DFT results

We ran LAK on r²SCAN geometries on an O atom (bonded to 3 Ga; 2.22 Å from the defect) at an O vacancy holding one H (charge -1; as H on metal; the missing O was bonded to 2 In and 2 Ga; nearest metals Ga at 1.8 Å, Ga at 2.3 Å, In at 2.5 Å, Zn at 3.4 Å and In at 3.5 Å) in amorphous InGaZnO4 (cooled at 270 K/ps) (remark: such values missed their lab check; a learned potential made the glass; the structure isn't a minimum in HSE06; it may ionize in a larger cell; metals trap two of the electrons, and in HSE06 such forms are almost never as stable as charge +1; includes a lasting rearrangement of the glass) and found that its oxygen-17 quadrupolar coupling C_Q is 4.83 MHz.